DFT results

Crystal	Space group	System	Functional	Remark	Fermi-contact hyperfine coupling a for silicon-29 [MHz]	b(²⁹Si) (A∥ = a + 2b) [MHz]
diamond cubic silicon	-	O_i–C_i center, charge +1, spin 1/2, about Cs symmetry, nucleus: Si with 1 C at 1.81 Å and 3 Si at 2.34 to 2.39 Å, 1.81 Å from the atom with the most spin	PBEsol on HSE06 geometries	sensitive to the k-mesh; rough, as it's sensitive to the k-mesh; the isotropic part lacks core polarization	8.63	-2.44
alpha-quartz silica	P3_221	point defect Si_i, charge +1, spin 1/2, about C1 symmetry, nucleus: Si with 2 O at 1.61 to 1.85 Å and 1 Si at 2.30 Å, part of the defect and with the most spin	PBEsol on HSE06 geometries	the state is in doubt; the isotropic part lacks core polarization	-621	-69.7